Formula & Symmetry & Case & Method & Remark & Mean radial shift ⟨Δr⟩ of the defect's first neighbours (negative if inward) [Å] & Displacement d$_{max}$ of the most displaced host atom [Å] \\
\hline
CuCrO$_2$ (cuprous chromite) & C2/m, monoclinic & neutral O monovacancy, 32-atom supercell & PBEsol & - & -0.123 & 0.290 \\
CuInGeSe4 & I-4 & neutral Cu-on-In antisite, 35-atom cell & r2SCAN & - & -0.213 & 0.234 \\
β-Si3N4 & P63/m & neutral N vacancy (site 1 of 2), 28-atom cell & PBEsol & - & -0.092 & 0.094 \\
monoclinic molybdenum ditelluride & - & neutral Te monovacancy (site 1 of 4), 24-atom supercell & r2SCAN+D3(BJ) & - & -0.047 & 0.269 \\
BaSrTi$_2$O$_6$ (BST50) & P4mm, tetragonal & neutral Ti monovacancy (site 1 of 2), 30-atom supercell & PBEsol & - & 0.132 & 0.292 \\
PtPdSe4 & P2/m & neutral Pt vacancy, 24-atom cell & rVV10 & doubtful: the cell, or its vacuum, may be too small for this result & 0.087 & 0.390 \\
Ta$_5$Si$_3$ (pentatantalum trisilicide) & Fmmm, orthorhombic & neutral Ta-on-Si antisite defect (10-fold site), 32-atom supercell & LDA & - & 0.043 & 0.056 \\
Ba$_2$ZrSnO$_6$ & P4/mmm, tetragonal & neutral O monovacancy (next to 1 Sn and 1 Zr), 30-atom supercell & r2SCAN & - & -0.043 & 0.299 \\
AgNO$_2$ (silver nitrite) & Imm2, orthorhombic & neutral Ag monovacancy, 32-atom supercell & r2SCAN+D3(BJ) & - & 0.054 & 0.240 \\
ZnCr$_2$O$_2$Se$_2$ & Cm, monoclinic & neutral Se monovacancy (site 1 of 3), 28-atom supercell & PBEsol & - & 0.199 & 0.767 \\
Mg$_2$SnSiN$_4$ & I-4, tetragonal & neutral Si monovacancy, 40-atom supercell & PBE & - & 0.433 & 0.436 \\
rutile tin dioxide & P4$_2$/mnm, tetragonal & neutral O monovacancy, 24-atom supercell & PBE & - & -0.046 & 0.072 \\
Ga5PAs2Sb2 & Cm & neutral As-on-Ga antisite (site 3 of 5), 30-atom cell & PBEsol & - & 0.109 & 0.283 \\
Cd₃SSeTe & #156 & neutral Cd vacancy (next to 3 Se and 1 Te), 24-site supercell & PBE & - & -0.183 & 0.276 \\
Bi$_3$Se$_4$ & R-3m, rhombohedral & neutral Se monovacancy (6-fold site), 28-atom supercell & r2SCAN+D3(BJ) & - & -0.435 & 2.461 \\
Fe$_7$Co & Im-3m, cubic & neutral Co monovacancy, 32-atom supercell & PBEsol & - & -0.064 & 0.064 \\
Mg$_4$CdZnO$_6$ & P2/m, monoclinic & neutral O monovacancy (site 3 of 4), 24-atom supercell & r2SCAN & - & 0.024 & 0.030 \\
SnGeO$_4$ & Cmmm, orthorhombic & neutral Ge monovacancy, 24-atom supercell & PBEsol & - & 0.141 & 0.241 \\
Pb2BrI3 & P3m1 & neutral Pb vacancy (next to 3 Br and 3 I), 24-atom cell & PBE+D3(BJ) & - & -0.011 & 0.225 \\
HfO2 & P42/nmc & neutral Hf vacancy, under +2.25% of biaxial strain in the (001) plane, 24-atom cell & LDA & - & 0.128 & 0.218 \\
zinc-blende gallium arsenide & - & neutral As-on-Ga antisite defect, 32-atom supercell & PBE & - & 0.125 & 0.125 \\
PbGeO3 & R-3c & neutral Pb-on-Ge antisite, 40-atom cell & PBEsol & - & 0.141 & 0.275 \\
cubic STO & Pm-3m, cubic & neutral Sr monovacancy, 40-atom supercell & PBEsol & - & 0.080 & 0.080 \\
K$_2$PtH$_6$ (potassium hexahydridoplatinate) & Fm-3m, cubic & neutral K monovacancy, 36-atom supercell & PBE & - & 0.105 & 0.120 \\